Simulation summary

gallium arsenide (GaAs), O_As–Si_As complex, charge -1, spin 1/2, about C1 symmetry by r2SCAN on HSE06 geometries (remark: this charge is never the stable one) => total arsenic spin population 0.31 electrons, total gallium spin population 0.60 electrons, total oxygen spin population 0.08 electrons, total silicon spin population 0.01 electrons